HSE06 hybrid DFT gives orthorhombic Cu₃ScO₆ in Cmmm, no. 65 an electronic permittivity of 9.73, a refractive index of 3.12, a birefringence of 0.088, a reflectance below the gap of 0.265 and an electronic polarisability of 18.0 Å³ per formula unit.

r²SCAN+rVV10 predicts that monoclinic Ba₂P₂S₆ in P2₁/c, no. 14 has a percent change of axes for 1 percent of volume (a) of 0.22, a percent change of axes for 1 percent of volume (b) of 0.75 and a percent change of axes for 1 percent of volume (c) of 0.06.